| crystal | case | theory | remark | In 1s binding energy shift in the initial-state approximation, relative to the In mean in the pristine film [eV] | initial-state contribution to the In 1s binding energy shift, referenced to the same atom with no defect present [eV] |
|---|---|---|---|---|---|
| amorphous InGaZnO4 | In atom (bonded to 6 O; 3.93 Å from the defect) at an O vacancy (charge +2; the missing O was bonded to 2 In and 1 Ga; nearest metals In at 2.3 Å, In at 2.5 Å, Ga at 3.0 Å, In at 3.2 Å and Ga at 3.4 Å) | DFT-r2SCAN | not checked against measurements; a learned potential made the glass; without the cell's charged background, about 0.2 eV higher per unit of positive charge; with the core hole its sign may differ | -0.20 | 0.28 |